Compound; Space group; Theory; Volume [Å³/atom]
K3AlZrBr10; P1; r²SCAN; 39.4